Compound, Symmetry, Functional, Result
SrCaCu2O4, "P4/mmm, #123", r2SCAN+rVV10, highest magnetic moment on any atom 0.46 Bohr magnetons; net magnetization 0.00 T; ferromagnetic stabilization energy relative to the lowest competing magnetic order -33 meV per magnetic atom
Lu2CuCoO6, "P2_1/c, #14", r2SCAN meta-GGA, bulk modulus K 208 GPa